ZnSe (zinc selenide), In substitutional on Zn paired with a Li substitutional on Zn (InZn–LiZn), charge 0 by r2SCAN (remark: such values missed their lab check, which had only other elements) → initial-state Se 3d core-level binding energy shift relative to the pristine crystal for an atom 1.5 Å from the defect center -0.04 eV, mean initial-state Se 3d binding energy shift of 2 atoms at 3.2 Å from the defect centre, relative to the pristine crystal -0.51 eV, mean initial-state Se 3d binding energy shift of 2 atoms at 3.3 Å from the defect centre, relative to the pristine crystal 0.35 eV, initial-state Se 3d core-level binding energy shift relative to the pristine crystal for an atom 4.2 Å from the defect center -0.59 eV, initial-state Se 3d core-level binding energy shift relative to the pristine crystal for an atom 4.4 Å from the defect center 0.40 eV, mean initial-state Zn 2p binding energy shift of 2 atoms at 4.5 Å from the defect centre, relative to the pristine crystal -0.13 eV